With DFT-HSE06, we obtain for a Ca substitutional on In (CaIn) in c-indium(III) oxide (charge 0, spin 1/2, on the In site with 6 O at a mean 2.18 Å, about C1 symmetry, nucleus: Ca with 6 O at 2.27 to 2.42 Å, part of the defect, 2.42 Å from the atom with the most spin) (remark: a lower, rearranged state exists; the isotropic part lacks core polarization) an isotropic ⁴³Ca hyperfine coupling a of 1.83 MHz and an axial ⁴³Ca hyperfine coupling b (A∥ = a + 2b) of -0.27 MHz.